formula & space group & functional & remark & result \\
\hline
Pt$_{2}$ScInTe$_{5}$ & P-1, No. 2 & r²SCAN+rVV10 & - & cell volume per atom 26.8 Å³ per atom \\
RbMnAs & P4/nmm & r²SCAN+rVV10 & - & ΔE$_{f}$ -0.66 eV atom⁻¹ \\
ScRhP & P4/nmm, No. 129 & DFT-r2SCAN & - & calculated density 6.33 g/cm^3; decomposition energy (negative if stable) 153 meV/atom; cohesive energy 5.53 eV atom⁻¹; D(E$_{F}$) 0.69 per eV per atom \\
BaCo$_{3}$N$_{2}$ & P-3m1, No. 164 & DFT-PBEsol & - & B$_{0}$ 66 GPa \\
Li$_{3}$BP$_{2}$O$_{8}$(100) surface & C2/c, No. 15 & DFT-r2SCAN & - & specific surface energy 0.48 J/m² \\
Fe$_{2}$Ge & Pbcm, No. 57 & r²SCAN+rVV10 & - & ΔE$_{f}$ 0.02 eV atom⁻¹ \\
CuPt$_{2}$ScO$_{6}$ & P-1, No. 2 & DFT-r2SCAN & the magnetic order is undecided & maximum atomic magnetic moment μ$_{max}$ 0.65 μB; magnetization 0.00 T \\
MgBeTe$_{2}$ & Pmn2$_{1}$, No. 31 & r²SCAN+rVV10 & - & calculated band-gap energy 0.28 eV \\